Within scalar-relativistic Hartree-Fock, an isolated pair of neutral Tc and Rh atoms (lowest electronic state found, spin-unrestricted) (remark: unlike r2SCAN's) is found to have an excess of α over β electrons at an interatomic distance of 0.4 Å of 4, an excess of α over β electrons at an interatomic distance of 0.45 Å of 4, an excess of α over β electrons at an interatomic distance of 0.7 Å of 6, an excess of α over β electrons at an interatomic distance of 1 Å of 6 and an excess of α over β electrons at an interatomic distance of 1.1 Å of 6.
The reaction O-H* + MoCl5 → O-MoCl4* + HCl at a full inhibitor layer of ethanol (bound by EtOH + OH* → C2H5O* + H2O; 3.4 per nm²), less one molecule per cell, on a-SiO2 with an OH site density of 4.1 sites/nm² (1.45 nm² cell, gas at 10 Pa) was studied in transition-state theory on rev-vdW-DF2//r2SCAN+rVV10 (remark: not checked against measurements; from a constrained structure, not a true saddle; one patch of a glass that a learned potential made; the slab has a lower form; with estimated vibrations), where its Arrhenius Ea of the reaction from the adsorbed state at 400 °C equals 0.69 eV, its log10(k/s⁻¹) from the adsorbed state at 400 °C equals 8.0 and its log10 of the reactive uptake coefficient at 400 °C equals -3.0.